Computed values

Within PBEsol ΔSCF on r²SCAN+rVV10 geometries, a C atom (in C5H5Zr; bonded to H, 2 C and Zr; one of 5 alike) of the adsorbed product of the step O-H* + (O)2Zr(C5H5)(NMe2)* → (O)3Zr(C5H5)* + HNMe2 (earlier: ZrCp(NMe2)3 binds at O-H and loses NMe2 as HNMe2, then the grafted group loses NMe2 as HNMe2 to another O-H) on amorphous SiO₂ surface at a coverage of 4.1 OH per nm² (surface coverage 0.69 nm⁻²) (remark: not checked against measurements; one small patch, and a learned potential made the glass; the surface is metastable, as it has a lower form; the product may have lower forms) is found to have a C 1s binding energy shift with respect to C bonded to H, 2 C and Zr in the free CpZr(NMe2)3 molecule of 0.68 eV.
Within PBEsol ΔSCF on r²SCAN+rVV10 geometries, a C atom (bonded to 3 H and B; one of 3 alike) of intact adsorbed BMe3 on amorphous HfO₂ surface at a coverage of 6.7 OH per nm² (surface coverage 0.84 nm⁻²) (remark: not checked against measurements; one small patch, and a learned potential made the glass) is found to have a core-level C 1s binding-energy shift (relative to C bonded to 3 H and B in gaseous BMe3) of -2.45 eV.
C on O's site next to La on Al's site in α-Al2O3 [R-3c] (charge 0, atom: C with 1 O at 1.71 Å, 3 Al at 1.90 to 1.98 Å and 1 La at 2.19 Å, part of the defect) was studied in HSE06 ΔSCF on r²SCAN geometries (remark: such values missed their lab check), where its C 1s BE shift referenced to the carbon-on-aluminum defect with charge +1 equals -9.39 eV.